Calculated properties

an extra H atom in amorphous W64B20N16, in one cell, at the most stable site, with nearby atoms W 1.87, W 1.95, W 1.95 Å away; r2SCAN meta-GGA (remark: a learned potential made the glass); partial charge on hydrogen from Bader analysis -0.45 e; approximate partial volume of H 2.2 Å^3; largest displacement of any host atom (here W) 0.37 Å
excess hydrogen atom in a-W36Si14N50, in one cell, at the most stable site, with nearby atoms W 1.86, W 1.91, N 2.45 Å away; r2SCAN meta-GGA (remark: a learned potential made the glass); partial charge on hydrogen from Bader analysis -0.37 e; approximate partial volume of H -1.3 Å^3; ΔM_tot upon adding one H atom -0.51 Bohr magnetons; largest displacement of any host atom (here N) 0.88 Å